Formula & Symmetry & Method & Average DOS within approximately ±0.2 eV of the Fermi level [states/eV per atom] & Spin polarization near the Fermi level [%] & Largest local magnetic moment (spin contribution) [μB] \\
\hline
BaGe2Sm & Cmcm, orthorhombic & HSE12s & 0.309 & 14.66 & 5.921 \\